First-principles data

crystal	space group	functional	remark	result
tetragonal ZrNi₆Al	P4/mmm	r2SCAN+SOC	-	electronic density of states near the Fermi level (within about 0.2 eV) 0.713 states/eV per atom
monoclinic Cd₄S₂SeTe	Cm	PBEsol	-	compression modulus 52 GPa
tetragonal hafnium diarsenide	P4/nmm	HSE06	-	calculated VBM–CBM gap 0.0 eV
trigonal Ba₃Mg₂Cu₂As₄	P3̄m1	PBEsol	doubtful: the gap is so narrow that the bands may be crossed or inverted	calculated direct band gap 0.542 eV